B3LYP-D4/C-PCM with no outer waters run on WOCl(OH)4²⁻ ion in water solution, octahedral, S = 1/2 finished: d(W–Cl) = 2.575 angstrom, W–oxo bond length = 1.758 angstrom, d_min(W–OH) = 1.982 angstrom, greatest tungsten–oxygen distance to coordinated OH⁻ = 2.078 angstrom